DFT results

| crystal | system | theory | remark | ²⁹Si a_iso [MHz] | silicon-29 dipolar hyperfine coupling constant (A∥ − A_iso)/2 [MHz] |
|---|---|---|---|---|---|
| c-Si | nearest-neighbor Nᵢ–Sn(Si) pair, charge 0, spin 1/2, about Cs symmetry, nucleus: Si with 4 Si at 2.33 to 2.36 Å, 3.75 Å from the atom with the most spin, mean of 2 alike | r²SCAN on HSE06 geometries | sensitive to the k-mesh; the isotropic part lacks core polarization | -22.9 | -3.18 |